Calculated properties

Compound	System	Theory	Remark	Result
alpha-quartz GeO2	(Y_Ge + Y_Ge) complex, charge 0, atom: Y with 7 O at 2.10 to 3.02 Å, part of the defect	PBEsol ΔSCF on r2SCAN geometries	such values missed their lab check, which had only other elements	Y 3d XPS chemical shift vs. Y on the Ge site (q = -1) 1.91 eV
gas-phase reaction BCl(OH)2 + H2O → B(OH)3 + HCl	-	transition-state theory with Eckart tunneling on ωB97M-V//ωB97X-D3(BJ)	this method missed its lab check on rates	log10 of the per-collision reaction probability at 100 °C in the high-pressure limit -10.9; log10 of the per-collision reaction probability at 200 °C in the high-pressure limit -9.5; log10 of the per-collision reaction probability at 300 °C in the high-pressure limit -8.5; log10 of the per-collision reaction probability at 400 °C in the high-pressure limit -7.8
hydroxylated HfO2(001) of the monoclinic phase, with 7.6 bridging OH groups per nm²	reaction O-H* + O-AlMe(OiPr)* → (O)2Al(OiPr)* + CH4 (later ligand exchange; following O-H* + AlMe2(OiPr) → O-AlMe(OiPr)* + CH4; the grafted Al is bonded to two O and one OH of the surface), simulation cell of area 1.06 nm²	HSE06-D3(BJ)//r2SCAN+rVV10	-	theoretical gap between the highest occupied and lowest unoccupied levels of the unreacted thin slab (surface states included) 5.29 eV; position of the slab's highest filled level on the vacuum scale prior to the reaction step -7.13 eV; position of the initial slab's lowest empty electronic state relative to E_vac -1.83 eV; theoretical band gap of the thin slab at the transition state (surface states included) 5.90 eV; theoretical energy gap of the reacted thin slab including surface states once any gaseous product has left 5.91 eV; E_HOMO (slab, vs. vacuum, after reaction, any gas product removed) -7.34 eV
hydroxylated α-cristobalite SiO2(101) (single silanols, 4.9 OH/nm²)	band of the Si-O stretch of OH bonded to Si (mixed with the bend of OH bonded to Si; motion of the slab's own bonds; the lower in wavenumber of 2 such; one mode per cell) at the reacting site after the step O-H* + Hf(MeCp)2Me(OMe) → O-Hf(MeCp)Me(OMe)* + MeCpH, simulation cell of 1.6 nm²	rev-vdW-DF2	the product may have lower forms	d_avg of the bonds involved in the stretching mode 1.640 Å